DD-r²SCAN gives Tc on Ga's site in β-Ga2O3 (space group C2/m) (on the Ga site with 6 O neighbours at a mean 2.00 Å, net spin 2 μB at charge +2 and 3 μB at charge +1) (remark: such values missed their lab check) a vertical emission energy for radiative capture of an electron by the defect in charge state +2 of 3.24 eV and a vertical optical ionization energy, electron to the conduction band, initial charge state +1 of 5.29 eV.
HSE06 predicts that a V_{Hf} center in ferroelectric orthorhombic HfO2 (total magnetic moment 1 μB for q = -1 and 0 μB for q = -2) (remark: such energies were too low in their lab check) has a vertical emission energy for radiative capture of an electron by the defect in charge state -1 of 2.59 eV, a vertical optical ionization energy, electron to the conduction band, initial charge state -2 of 5.65 eV, a classical (Franck-Condon) emission energy for radiative hole capture at charge -2 of 0.44 eV and an optical ionization energy (vertical) for hole detrapping from charge -1 of 3.50 eV.
HISS gives B_{Ga}–V_{Ga} in GaN (total magnetic moment 1 μB for q = -2 and 0 μB for q = -3) (remark: such values missed their lab check) a vertical emission energy for radiative capture of an electron by the defect in charge state -2 of 0.49 eV, a vertical optical ionization energy, electron to the conduction band, initial charge state -3 of 2.12 eV, a classical (Franck-Condon) emission energy for radiative hole capture at charge -3 of 1.94 eV and an optical ionization energy (vertical) for hole detrapping from charge -2 of 3.57 eV.
HISS predicts that Y_{Al}–V_{Al} in AlN (total spin moment of 2 μB in the -1 charge state and 1 μB in the -2 charge state, with a metastable structure in the -1 charge state) (remark: such values missed their lab check) has a vertical emission energy for radiative capture of an electron by the defect in charge state -1 of 3.02 eV, a vertical optical ionization energy, electron to the conduction band, initial charge state -2 of 4.82 eV, a classical (Franck-Condon) emission energy for radiative hole capture at charge -2 of 1.80 eV and an optical ionization energy (vertical) for hole detrapping from charge -1 of 3.59 eV.
HISS gives a Sb_{Si} center in quartz (SiO2) (space group No. 154) (total magnetic moment 0 μB for q = +1 and 1 μB for q = 0) (remark: such values missed their lab check) a vertical emission energy for radiative capture of an electron by the defect in charge state +1 of 2.54 eV, a vertical optical ionization energy, electron to the conduction band, initial charge state 0 of 6.77 eV, a classical (Franck-Condon) emission energy for radiative hole capture at charge 0 of 2.21 eV and an optical ionization energy (vertical) for hole detrapping from charge +1 of 6.43 eV.
HISS predicts that an Al_{Si} center in 4H-SiC (hexagonal Si site, spin moment 1 μB in charge state 0 and 0 μB in charge state -1) (remark: such values missed their lab check) has a vertical emission energy for radiative capture of an electron by the defect in charge state 0 of 2.88 eV, a vertical optical ionization energy, electron to the conduction band, initial charge state -1 of 3.65 eV and an optical ionization energy (vertical) for hole detrapping from charge 0 of 0.80 eV.
DD-r²SCAN predicts that a Rh_{Si} center in beta-Si3N4 (space group No. 176) (total magnetic moment 2 μB for q = -1 and 3 μB for q = -2) (remark: such values missed their lab check) has a vertical emission energy for radiative capture of an electron by the defect in charge state -1 of 2.44 eV, a vertical optical ionization energy, electron to the conduction band, initial charge state -2 of 4.15 eV, a classical (Franck-Condon) emission energy for radiative hole capture at charge -2 of 2.80 eV and an optical ionization energy (vertical) for hole detrapping from charge -1 of 4.51 eV.
HSE06 predicts that Zn on Si's site next to a vacancy of Si in diamond cubic Si (space group Fd-3m) (net spin 0 μB at charge 0 and 1 μB at charge -1) (remark: it has rearranged away from the named sites; such energies were too low in their lab check) has a vertical emission energy for radiative capture of an electron by the defect in charge state 0 of 0.39 eV, a vertical optical ionization energy, electron to the conduction band, initial charge state -1 of 0.47 eV, a classical (Franck-Condon) emission energy for radiative hole capture at charge -1 of 0.66 eV and an optical ionization energy (vertical) for hole detrapping from charge 0 of 0.74 eV.
HSE06 predicts that a V_{In} center in cubic In2O3 (In site, CN = 6 (O), d_avg = 2.18 Å, M = 1 μB (q = -2), 0 μB (q = -3), metastable at q = -2) (remark: one charge is never the lowest (negative U); the host also self-traps holes; such energies were too low in their lab check) has a classical (Franck-Condon) emission energy for radiative hole capture at charge -3 of 0.87 eV.
HSE06 gives a Rh_{Zr} center in monoclinic ZrO2 (total magnetic moment 1 μB for q = 0 and 0 μB for q = -1) (remark: the host also self-traps holes; such energies were too low in their lab check) a classical (Franck-Condon) emission energy for radiative hole capture at charge -1 of 1.02 eV and an optical ionization energy (vertical) for hole detrapping from charge 0 of 2.66 eV.
HSE06 gives Ga on Ge's site next to a vacancy of Ge in diamond-cubic Ge (space group Fd-3m) (net spin 1 μB at charge -2 and 0 μB at charge -3) (remark: less sure for a partly filled level; depends on the cell's size; such energies were too low in their lab check) a vertical emission energy for radiative capture of an electron by the defect in charge state -2 of 0.17 eV, a vertical optical ionization energy, electron to the conduction band, initial charge state -3 of 0.27 eV, a classical (Franck-Condon) emission energy for radiative hole capture at charge -3 of 0.53 eV and an optical ionization energy (vertical) for hole detrapping from charge -2 of 0.62 eV.
DD-r²SCAN predicts that a V_{Si} center in hafnon (HfSiO4) (total spin moment of 1 μB in the -3 charge state and 0 μB in the -4 charge state, with a metastable structure in the -4 charge state) (remark: one charge is never the lowest (negative U); such values missed their lab check) has a vertical emission energy for radiative capture of an electron by the defect in charge state -3 of 2.87 eV, a vertical optical ionization energy, electron to the conduction band, initial charge state -4 of 6.37 eV, a classical (Franck-Condon) emission energy for radiative hole capture at charge -4 of 2.21 eV and an optical ionization energy (vertical) for hole detrapping from charge -3 of 5.72 eV.
HISS gives a Fe_{Al} center in corundum (Al2O3) (total magnetic moment 3 μB for q = +2 and 2 μB for q = +1) (remark: such values missed their lab check) a vertical emission energy for radiative capture of an electron by the defect in charge state +2 of 7.87 eV and an optical ionization energy (vertical) for hole detrapping from charge +2 of 1.58 eV.
DD-r²SCAN gives B_{Ge}–V_{Si} in zinc blende SiGe (atomically ordered alloy, net magnetization 0 μB/cell (q = +1), 1 μB/cell (q = 0)) (remark: such values missed their lab check) a vertical emission energy for radiative capture of an electron by the defect in charge state +1 of 0.91 eV and an optical ionization energy (vertical) for hole detrapping from charge +1 of 0.19 eV.